DFT results

Task: estimate the DFT-PBEsol result for Sc2In2AlN5 (space group R-3m).
Answer: lowest ω_opt(Γ) (< 0 if imaginary) 94.26 cm⁻¹, one-third of the trace of the high-frequency dielectric tensor 8.926, lattice thermal conductivity (κxx + κyy + κzz)/3 at 300 K 8.188 W m⁻¹ K⁻¹, lattice contribution to the thermal conductivity normal to the c axis at 300 K 9.167 W m⁻¹ K⁻¹, c-axis lattice thermal conductivity at 300 K 6.230 W m⁻¹ K⁻¹ and orientation-averaged phonon thermal conductivity at 300 K for isotopically pure material 8.195 W m⁻¹ K⁻¹

Q: What does DFT-r2SCAN give for monoclinic Ge4Si3Sn (space group Pm)?
A: The lowest ω_opt(Γ) (< 0 if imaginary) is 73.92 cm⁻¹.

Task: estimate the DFT-r2SCAN result for trigonal Cs2F6InLi (space group P-3m1) ([11-20]–[0001] shear strain: +2.25%).
Answer: lowest ω_opt(Γ) (< 0 if imaginary) 44.08 cm⁻¹

Q: What does DFT-r2SCAN give for orthorhombic H4KPd2Rb3 (space group Amm2)?
A: The lowest ω_opt(Γ) (< 0 if imaginary) is 38.39 cm⁻¹.

Task: estimate the B3LYP result for trigonal Ge5Se5SnTe (space group P3m1) (P = 1.5 GPa) (remark: doubtful: it relaxed to a cell whose proportions differ from the given one's by over 8%).
Answer: lowest ω_opt(Γ) (< 0 if imaginary) 24.96 cm⁻¹

Task: estimate the DFT-PBEsol result for tetragonal Ba2NP2Sc2 (space group I4/mmm).
Answer: lowest ω_opt(Γ) (< 0 if imaginary) 69.57 cm⁻¹

Q: What does DFT-r2SCAN give for cubic AgH6RhSr (space group F-43m)?
A: The lowest ω_opt(Γ) (< 0 if imaginary) is 46.14 cm⁻¹, the one-third of the trace of the high-frequency dielectric tensor is 4.793, the long-wavelength refractive index n∞ averaged over polarisation directions is 2.189 and the optical birefringence (extraordinary minus ordinary) is 0.000.

Q: What does DFT-PBEsol give for monoclinic C3Mo2Ti2 (space group C2/m) ((001) biaxial strain, ε∥ = +2.25%, ε⊥ = 0)?
A: The lowest ω_opt(Γ) (< 0 if imaginary) is 177.7 cm⁻¹.

Q: What does DFT-PBEsol give for hexagonal AlTi2 (space group P63/mmc)?
A: The lowest ω_opt(Γ) (< 0 if imaginary) is 125.6 cm⁻¹.

Q: What does rVV10 give for VMoSSe3 (space group P3m1) (on the lattice of NbMoSSe3)?
A: The lowest ω_opt(Γ) (< 0 if imaginary) is 20.66 cm⁻¹.

Task: estimate the DFT-r2SCAN result for tetragonal Nb2Rh3Ti (space group P4/mmm).
Answer: lowest ω_opt(Γ) (< 0 if imaginary) 82.07 cm⁻¹

Q: What does DFT-PBEsol give for TiNb2Mo3 (space group Amm2)?
A: The lowest ω_opt(Γ) (< 0 if imaginary) is 142.3 cm⁻¹, the EPC constant λ is 0.567 and the 300 K electron mean free path is 5.441 nm.

Q: What does DFT-PBEsol give for IrSbP (space group P21/c) (+3% biaxial strain in the (001) plane, other dimensions held)?
A: The lowest ω_opt(Γ) (< 0 if imaginary) is 93.95 cm⁻¹.

Q: What does DFT-r2SCAN give for rhombohedral BiCl6CsCu2 (space group R-3) (uniaxial strain ε = -3% along [0001])?
A: The lowest ω_opt(Γ) (< 0 if imaginary) is 24.08 cm⁻¹, the one-third of the trace of the high-frequency dielectric tensor is 3.339, the long-wavelength refractive index n∞ averaged over polarisation directions is 1.827 and the optical birefringence (extraordinary minus ordinary) is -0.318.

Q: What does DFT-PBEsol give for rhombohedral Bi2LaNaO6 (space group R3)?
A: The lowest ω_opt(Γ) (< 0 if imaginary) is 106.8 cm⁻¹.

Task: estimate the PET-OMAD-S (machine-learned potential) result for chalcopyrite AgInSe2 (space group I-42d) (uniaxial strain ε = -4.5% along [110]).
Answer: lowest ω_opt(Γ) (< 0 if imaginary) 20.53 cm⁻¹

Q: What does MACE-MPA-0 (machine-learned potential) give for orthorhombic Au2Mn (space group Immm)?
A: The lowest ω_opt(Γ) (< 0 if imaginary) is 95.47 cm⁻¹.

Q: What does PET-MAD-S 1.6 (machine-learned potential) give for tetragonal Cu4Sn (space group I4/m) ((001)-plane biaxial strain: +1.6%)?
A: The lowest ω_opt(Γ) (< 0 if imaginary) is 95.06 cm⁻¹.

Task: estimate the SG4 result for BaHOI (space group P63mc).
Answer: lowest ω_opt(Γ) (< 0 if imaginary) 15.21 cm⁻¹, one-third of the trace of the high-frequency dielectric tensor 3.516, long-wavelength refractive index n∞ averaged over polarisation directions 1.875 and optical birefringence (extraordinary minus ordinary) 0.022

Task: estimate the PET-OMat-S (machine-learned potential) result for orthorhombic AlInS2 (space group Pnma).
Answer: lowest ω_opt(Γ) (< 0 if imaginary) 25.27 cm⁻¹

Q: What does DFT-r2SCAN give for tetragonal AgAlTe2 (space group I-42d) ((110)-plane biaxial strain: +1.6%)?
A: The lowest ω_opt(Γ) (< 0 if imaginary) is 32.99 cm⁻¹, the one-third of the trace of the high-frequency dielectric tensor is 7.596 and the long-wavelength refractive index n∞ averaged over polarisation directions is 2.756.

Q: What does DFT-r2SCAN give for rhombohedral GaIn3PSb3 (space group R3m) (P = 0.5 GPa)?
A: The lowest ω_opt(Γ) (< 0 if imaginary) is 29.67 cm⁻¹.

Q: What does PET-OMat-S (machine-learned potential) give for orthorhombic CaCu2 (space group Imma) (keeping the CaAu2 lattice)?
A: The lowest ω_opt(Γ) (< 0 if imaginary) is -42.88 cm⁻¹.

Q: What does PET-OMAD-S+D3(BJ) (machine-learned potential) give for Na2BaSiSe4 (space group I-42m)?
A: The lowest ω_opt(Γ) (< 0 if imaginary) is 46.38 cm⁻¹.